| compound | space group | system | functional | remark | calculated bandgap energy [eV] | lab value |
|---|---|---|---|---|---|---|
| CoNi3Si8 | C2/m | biaxially strained by -2% in the (100) plane | DFT (PBEsol) | - | 0.00 | - |
| RuRh | C2 | at 4 GPa | DFT (PBEsol) | - | 0.00 | - |
| Li2TaNbO6 | R-3 | biaxially strained by +2.4% in the (0001) plane | HSE06@PBE | - | 4.73 | - |
| Ba2SnGeF12 | C2/m | - | optB86b-vdW | - | 5.36 | - |
| CdZnSnO4 | Imma | - | HSE06@PBE | - | 2.06 | - |
| Fe2PtNi | P3m1 | cell parameters taken from Ru2PtNi | DFT (PBE) | - | 0.00 | - |
| dyscrasite (Ag3Sb) | Pmm2 | -2% uniaxial strain parallel to [001] | r2SCAN meta-GGA | - | 0.00 | unstrained Ag3Sb (phase not stated): band gap 0 eV (metallic, no gap) |
| chalcopyrite copper gallium diselenide | I-42d | +2% uniaxial strain parallel to [110] | DFT (PBEsol) | doubtful: the gap is so narrow that the bands may be crossed or inverted | 0.11 | unstrained CuGaSe2 (I-42d): band gap 1.68 eV (bulk) |
| Ga3PBiSb | P3m1 | - | HSEsol | - | 0.00 | - |
| TiSnPt2S8 | C2/m | - | GFN1-xTB (tight binding) | doubtful: it relaxed to a cell whose proportions differ from the given one's by over 8% | 0.48 | - |
| SnSiO4 | P21 | - | PBE0@PBE | - | 5.54 | - |
| ordered Si1.5Ge0.5C | I-4m2 | biaxially strained by -3% in the (001) plane | DFT-LDA | - | 0.00 | - |
| Mg2Ag3Zn | R-3m | - | DFT (PBEsol) | - | 0.00 | - |
| MgGeBr5Cl | - | free-standing 2D crystal | HSE06@PBE | - | 2.81 | - |
| CsAlSeTe | Fmmm | - | GW (G0W0@PBE) | - | 3.42 | - |
| ordered CdS0.5Se0.5 | Cm | Cm site ordering, fraction of unlike pairs = 50% | r2SCAN meta-GGA | - | 1.27 | - |